Simulation summary

Experiment gives TiTe2 (P-3m1) a formation enthalpy of -50.9 kcal/mol. When titanium(IV) telluride (TiTe2) (space group P6_3mc, #186) is calculated with r2SCAN+rVV10, the formation energy from the elements is -0.8 eV/atom.
When intermetallic Sc2NiCu2 (space group I4/mmm, #139) is calculated with RPA@r2SCAN, the formation energy from the elements is -0.4 eV/atom.
We ran DFT-r2SCAN on NbTaSi2P2 (space group Pm, #6) (remark: doubtful: the cell's symmetry or starting geometry may have kept it from a lower structure) and found that its formation energy from the elements is -0.4 eV/atom.
When Sb2InSn (space group P4/mmm, #123) is calculated with DFT-r2SCAN, the formation energy from the elements is 0.0 eV/atom.
When Ag2BeGeSe4 (space group Aem2, #39) is calculated with DFT-r2SCAN, the formation energy from the elements is -0.3 eV/atom.
We ran SevenNet-l3i5 (machine-learned potential) on intermetallic MnRu5Sn6 (space group C2/m, #12) and found that its formation energy from the elements is -0.1 eV/atom.
We ran r2SCAN+rVV10 on the niobium tungsten selenide Nb4WSe10 (space group R3m, #160) and found that its formation energy from the elements is -0.9 eV/atom.
When barium lithium orthosilicate (Li2BaSiO4) (space group I-42m, #121) is calculated with MACE-MPA-0 (machine-learned potential), the formation energy from the elements is -2.7 eV/atom.